Calculated properties

- CoRh3O6 [R3m]: r²SCAN+U (remark: the magnetic order is undecided) magnetic moment 0.1 μB per atom
- MoO [C2/m]: r²SCAN magnetic moment 0.0 μB per atom
- Be(PF6)F [R-3]: r²SCAN+rVV10 magnetic moment 0.0 μB per atom
- Mo8O21 [C2]: r²SCAN+U magnetic moment 0.0 μB per atom